[DFT (PBEsol)] Mg2Cd2SSeTe2 (Pmm2), +1% biaxial strain in the (001) plane: effective mass of electrons = 0.13 m_0
[DFT (PBEsol)] AgAu3O2 (#166), (0001) biaxial strain, ε = +0.75%: effective mass of electrons = 0.72 m_0
[DFT (PBEsol)] Bi5SbSe9, ultrathin sheet: effective mass of electrons = 0.11 m_0
[DFT (PBEsol)] CdY2S4 thiospinel: effective mass of electrons = 0.22 m_0
[rev-vdW-DF2] MgGeO2 (#36), uniaxial strain ∥ [010]: -0.75%: effective mass of electrons = 0.42 m_0
[DFT (PBE)] YScInAlO6 (#146), uniaxial strain ∥ [1-100]: -1.5%: effective mass of electrons = 0.46 m_0
[DFT-LDA] rubidium hexafluoroantimonate (#148): effective mass of electrons = 0.82 m_0
[r2SCAN meta-GGA] ZrGeSiO6 (#3), at 5 GPa: effective mass of electrons = 0.62 m_0
[DFT-LDA] HfZr3O8 (#12), at 8 GPa: effective mass of electrons = 0.71 m_0
[DFT (PBE)] TiSiC2 (#8), using the HfSiC2 cell parameters: effective mass of electrons = 0.91 m_0
[PBE+D3(BJ)] InGa7Se7S (P3m1), +2% uniaxial strain along [11-20], other dimensions held: effective mass of electrons = 0.10 m_0
[DFT (PBEsol)] B-tantalum pentoxide, [001]–[010] shear strain: +2.25% (remark: doubtful): effective mass of electrons = 1.37 m_0
[DFT (PBEsol)] GeSi5N8 (Pm), +4.5% shear strain between [010] and [001]: effective mass of electrons = 0.47 m_0
[LAK] LiAgCSe3 (Cc): effective mass of electrons = 1.82 m_0
[DFT-LDA] CdZn4S5 (I-4m2): effective mass of electrons = 0.15 m_0
[GLLB-SC] Sn3Ge5S4Se4, ultrathin sheet, biaxial strain ε_∥ = +2%: effective mass of electrons = 0.22 m_0